DFT results

Compound; Symmetry; Method; Total magnetic moment per atom [μB per atom]
sodium bismuth sulfide; R-3m; DFT (r2SCAN); 0.00
Zr2TiN4; Pnma; DFT (r2SCAN); 0.00
Ni9Pd2B10; C2/m; DFT (r2SCAN); 0.00
CrRhCl6; R3; r2SCAN+U+rVV10; 0.38
AlNbTe2Br5; C2/m; r2SCAN+rVV10; 0.00
Pd6Ge2Bi; P-62m; r2SCAN+rVV10; 0.00
bismuth oxide; P2/c; r2SCAN+D4; 0.00
BaCdSiSe4; Ama2; r2SCAN+rVV10; 0.00
BaIrZn; P63/mmc; DFT (r2SCAN); 0.00
potassium heptafluoroniobate; P21/c; DFT (r2SCAN); 0.00
CuNbO3; C2/m; r2SCAN+U; 0.00
ScAl2Te4; R-3m; optB88-vdW; 0.00
BaLa3W3ReN12; R3; DFT (r2SCAN); 0.00
UTaC2; P63/mmc; DFT (r2SCAN); 0.27
KNbTe2; P63/mmc; r2SCAN+rVV10; 0.00
KInSe2; C2/c; HSE06+D3; 0.00
Sc4Ge7Cl; Cmcm; DFT (PBEsol); 0.00
YScMg6; P-43m; DFT (r2SCAN); 0.00
Y9Bi2RuSe6; R-3; r2SCAN+rVV10; 0.00
thallium niobate; Fd-3m; DFT (PBEsol); 0.00
Ir19Al16Si26; I4/mmm; DFT (r2SCAN); 0.00
MgAl2SnN4; I-4; r2SCANh; 0.00
Zr2TeI2; P-62c; rev-vdW-DF2; 0.00
Cs2Th2As3; P-3m1; rev-vdW-DF2; 0.00
BiB7O12; P1; DFT (r2SCAN); 0.00
Zr3Cu3Zn14; Im-3; DFT (r2SCAN); 0.00
CuMoO4; P42/m; r2SCAN+U; 0.00
RuOs2Te6; Pbca; r2SCAN+rVV10; 0.00
Tl2Sn2S5; C2/c; r2SCAN+rVV10; 0.00
Ba5BeTa24O66; P1; DFT (r2SCAN); 0.00
Ni5Cr2O8; Immm; r2SCAN+U; 0.13
LuHfC2; R-3m; DFT (r2SCAN); 0.00